1. ZnHgSTe (space group R3m): GGA-PBE lowest optical-branch frequency at the BZ center (negative for an imaginary mode) 31.81 cm⁻¹
2. VTi (space group Cmmm): SevenNet-l3i5 (machine-learned potential) lowest optical-branch frequency at the BZ center (negative for an imaginary mode) 108.7 cm⁻¹
3. CrNb<sub>4</sub>CN<sub>4</sub> (space group R3m): PET-OMat-S (machine-learned potential) lowest optical-branch frequency at the BZ center (negative for an imaginary mode) 83.37 cm⁻¹
4. HfZn<sub>2</sub>GeO<sub>6</sub> (space group R3): GGA-PBE lowest optical-branch frequency at the BZ center (negative for an imaginary mode) 65.74 cm⁻¹
5. Hf3Ge3Si6N16 (space group P1): PET-OMat-S+D3(BJ) (machine-learned potential) lowest optical-branch frequency at the BZ center (negative for an imaginary mode) 81.33 cm⁻¹
6. B2 ScRu (space group Pm-3m), +2% biaxial strain in the (111) plane: LDA lowest optical-branch frequency at the BZ center (negative for an imaginary mode) 210.3 cm⁻¹
7. GaYN<sub>2</sub> (space group I4<sub>1</sub>/amd), lattice parameters set to YInN<sub>2</sub> values: MACE-MPA-0+D3(BJ) (machine-learned potential) lowest optical-branch frequency at the BZ center (negative for an imaginary mode) -232.0 cm⁻¹
8. NbHf<sub>3</sub>O<sub>8</sub> (space group Pmm2): MACE-MPA-0 (machine-learned potential) lowest optical-branch frequency at the BZ center (negative for an imaginary mode) 58.35 cm⁻¹
9. nickel monosilicide (space group Pmmn), biaxial ε<sub>∥</sub> = +2.4%, (010) plane: LDA lowest optical-branch frequency at the BZ center (negative for an imaginary mode) 179.5 cm⁻¹
10. InMg<sub>6</sub>LiO<sub>8</sub> (space group P4/mmm): MACE-MPA-0 (machine-learned potential) lowest optical-branch frequency at the BZ center (negative for an imaginary mode) 139.4 cm⁻¹
11. MoVN<sub>2</sub> (space group P-3m1), biaxial ε<sub>∥</sub> = +3%, (0001) plane: CHGNet 0.3.0 (machine-learned potential) lowest optical-branch frequency at the BZ center (negative for an imaginary mode) -73.42 cm⁻¹
12. BaSrTi2O6 (space group I4mm): GGA-PBEsol lowest optical-branch frequency at the BZ center (negative for an imaginary mode) -67.83 cm⁻¹, orientationally averaged electronic relative permittivity ε<sub>r</sub>,∞ 6.293, direction-averaged n(0) 2.509; vs measured: Ba0.5Sr0.5TiO3 (alloy, Pm-3m): electronic permittivity = 5.43 (298 K, square of refractive index, film deposited at 25% OMR, refractive index squared); Ba0.5Sr0.5TiO3 (alloy, perovskite, Pm-3m): refractive index = 2.19 (film, at 850 nm, average over 800-900 nm, Swanepoel envelope)